Calculated properties

| Compound | Case | Functional | Remark | Result |
|---|---|---|---|---|
| Ge(111), with one Br on each top Ge atom | etch step Br2(g) → Br (on a further Br) + Br (on the site's neighbour Br and a further Br), with none of the surface's bonds parted (the first reaction of Br2 near the Ge-Ge back bond of (*Ge)3GeBr), 1.25 nm² cell | r2SCAN+rVV10 | - | transition-state shift in the cell's outward dipole moment, referenced to the surface before the step -0.73 e Å; TS Hirshfeld charge (reacting Ge atom) 0.09 e; change in outward dipole moment per cell from the initial surface to the adsorbed products -0.51 e Å |
| β-Si3N4(0001) with Cl and NH coverages of 6.0 and 6.0 nm⁻² | etch step (*N)SiCl3 + HCl(g) + H2O(g) → *NH + H2O(g) + SiCl4(g) (HCl breaking the last Si-N back bond, with H2O as the proton's relay; once the site has reacted with 2 HCl), 1.50 nm² cell | r2SCAN+rVV10 | includes the strain of a crowded layer | Δμ per cell along the outward normal (final minus initial surface, any gaseous product removed) 0.19 e Å |
| hydroxylated α-cristobalite SiO2(101) (single silanols, 4.9 OH/nm²) | reaction O-SiH2(NMe2)* + NH3 → O-SiH2(NH2)* + HNMe2 (co-reactant's ligand exchange; following O-H* + SiH2(NMe2)2 → O-SiH2(NMe2)* + HNMe2; the grafted Si is bonded to one O of the surface), 1.63 nm² cell | r2SCAN+rVV10 | - | Δμz per cell (z outward, surface after the step minus surface before, any gaseous product removed) -0.13 e Å |